Calculated properties

r2SCAN predicts that a neutral germanium self-interstitial in Ge$_{2}$STe (space group R3m, No. 160) (28-atom supercell, elemental reference states) (remark: doubtful: it includes the strain energy of another functional's geometry) has an E$_{f}$ of 2.47 eV.
PBEsol predicts that AlAs$_{3}$Ga$_{2}$In$_{3}$N$_{3}$ (space group Cm, No. 8) has a DOS within ~0.4 eV of E$_{F}$ of 0.150 states/eV per atom and an energy of mixing ΔE$_{mix}$ (reference states: Ga$_{5}$AlN$_{3}$As$_{3}$ and In$_{5}$AlN$_{3}$As$_{3}$, both in space group P31m) of -79.44 meV/atom.
HSE06 predicts that a (010)-oriented Br$_{5}$ClLa$_{4}$ surface (space group C2/m, No. 12) (4.0 Å slab) has a calculated direct gap E$_{g}$,dir of 0.731 eV.
OFR2 predicts that a neutral vanadium antisite on the gallium site in FeGaV$_{2}$ (space group Ama2, No. 40) (32-atom supercell) has a DOS within ~0.4 eV of E$_{F}$ of 0.790 states/eV per atom.
PBEsol gives CoIr$_{2}$Mo (space group I4/mmm, No. 139) an average volume per atom of 13.4 Å3/atom.
PBEsol predicts that a substitutional copper impurity at the magnesium site (site 2 of 2) in MgO$_{5}$SiTi (space group P1, No. 1) (1 in every 4 substituted) has a net spin magnetisation per cell of 0.999 Bohr magnetons and a largest on-site spin moment of 0.600 Bohr magnetons.
HSE06 predicts that a substitutional carbon impurity at the arsenic site (site 5 of 8) in Al$_{3}$As$_{8}$Ga$_{3}$In$_{2}$ (space group R3m, No. 160) (with 12.5% carbon) (remark: doubtful: the run may have ended in a false, metastable or unconverged electronic or spin state) has a calculated largest gap near E$_{F}$ of 0.717 eV.
PBEsol gives a (001)-oriented MoV$_{10}$ surface (space group C2/m, No. 12) (5.6 Å slab) a calculated band gap of 0.00 eV.